Calculated properties

Task: estimate the PBE0-D3(BJ) result for the gas-phase reaction CdH → Cd + H.
Answer: Cd-H bond length to the leaving ligand in the reactant 1.769 Å, total Wiberg-Mayer bond index to the leaving ligand 0.59, relaxed force constant of the dissociating bond 120 N/m, net charge on the dissociating ligand in the undissociated reactant from Bader analysis -0.29 e and electronic dissociation energy to unrelaxed fragments 83 kJ mol⁻¹